First-principles data

Task: estimate the HSE result for the (101) facet of Au5Ag4Ge (P4/mmm) (film thickness 8.6 Å) (remark: doubtful: it includes the strain energy of another functional's geometry).
Answer: surface energy σ 0.9 J m-2

Task: estimate the r²SCAN+SOC result for the (010) facet of NbCuTe2 (P21/m) (film thickness 7.5 Å) (remark: doubtful: it includes the strain energy of another functional's geometry).
Answer: surface energy σ 0.6 J m-2

Q: What does SevenNet-l3i5 (machine-learned potential) give for the (11-20) surface of Rb2RhF6 (P-3m1) (8.8 Å film)?
A: The surface energy σ is 0.3 J m-2.

Task: estimate the r²SCAN+D3(BJ) result for the (100) facet of Nb3Ge2 (P4/mbm) (film thickness 6.8 Å).
Answer: surface energy σ 2.7 J m-2

Q: What does EAM (force field) give for the (110) facet of CoPt3Cu2 (Pmm2) (film thickness 4.3 Å)?
A: The surface energy σ is 2.2 J m-2.

Task: estimate the r²SCAN result for the (100) surface of La4InTe3 (I4/mmm) (6.4 Å film).
Answer: surface energy σ 0.5 J m-2

Task: estimate the GGA-PBEsol result for the (10-10) facet of Zr3Mn3Ge2Si (P-62m) (film thickness 17.0 Å).
Answer: surface energy σ 2.3 J m-2

Task: estimate the GGA-PBEsol result for the (001) facet of ordered ScTa0.5Nb0.5Ge (P-4m2) (film thickness 7.4 Å).
Answer: surface energy σ 1.2 J m-2

Task: estimate the GGA-PBEsol result for the (110) facet of TiTa2Se4 (C2/m) (film thickness 13.1 Å).
Answer: surface energy σ 1.0 J m-2

Q: What does HSE give for the (100) surface of Fe5Ga (C2/m) (10.3 Å film) (remark: doubtful: it includes the strain energy of another functional's geometry)?
A: The surface energy σ is 2.1 J m-2.

Q: What does WC give for the (100) surface of MgZn2Te3 (I-4m2) (8.7 Å film) (remark: doubtful: it includes the strain energy of another functional's geometry)?
A: The surface energy σ is 0.3 J m-2.

Task: estimate the r²SCAN result for the (10-11) facet of MgAg3Ga3 (R-3) (film thickness 12.2 Å).
Answer: surface energy σ 0.8 J m-2

Task: estimate the PET-OMAD-S (machine-learned potential) result for the (110) facet of BaZnIn4 (Cmcm) (film thickness 9.0 Å).
Answer: surface energy σ 0.5 J m-2

Q: What does PET-OMat-S (machine-learned potential) give for the (001) facet of CrCo2 (Cmcm) (film thickness 7.8 Å)?
A: The surface energy σ is 2.7 J m-2.

Q: What does HSE give for the (110) facet of GeSiC (I41md) (film thickness 3.6 Å) (remark: doubtful: it includes the strain energy of another functional's geometry)?
A: The surface energy σ is 1.4 J m-2.

Task: estimate the r²SCAN result for the (100) facet of Co3Pt3Ni2 (Immm) (film thickness 7.3 Å).
Answer: surface energy σ 2.3 J m-2

Task: estimate the GGA-PBEsol result for the (100) facet of scandium tantalate (Pmn21) (film thickness 7.8 Å).
Answer: surface energy σ 0.5 J m-2

Q: What does r²SCAN give for the (110) surface of BiF3 (Cmcm) (13.7 Å film)?
A: The surface energy σ is 0.4 J m-2.

Q: What does HSE give for the (110) facet of NiAu4Zn3 (P4/mmm) (film thickness 11.1 Å) (remark: doubtful: it includes the strain energy of another functional's geometry)?
A: The surface energy σ is 0.9 J m-2.

Q: What does HSE give for the (110) facet of PdZn5 (Amm2) (film thickness 7.0 Å) (remark: doubtful: it includes the strain energy of another functional's geometry)?
A: The surface energy σ is 0.7 J m-2.

Task: estimate the MACE-MPA-0 (machine-learned potential) result for the (010) facet of LaBiO3 (P21/c) (film thickness 12.7 Å) (remark: doubtful: the cells may differ in a second way, such as a distortion that only some of them made, so their differences needn't come from the stated change).
Answer: surface energy σ 0.4 J m-2

Task: estimate the r²SCAN result for the (100) facet of SrTiNiAs2 (I-4m2) (film thickness 5.9 Å).
Answer: surface energy σ 1.3 J m-2

Q: What does HISS+SOC give for the (110) surface of ReSeTe (F-43m) (9.0 Å film) (remark: doubtful: it includes the strain energy of another functional's geometry)?
A: The surface energy σ is 1.2 J m-2.

Task: estimate the vdW-DF-cx result for the (001) facet of CaAuIn2 (Cmcm) (film thickness 11.3 Å) (remark: doubtful: it includes the strain energy of another functional's geometry).
Answer: surface energy σ 1.2 J m-2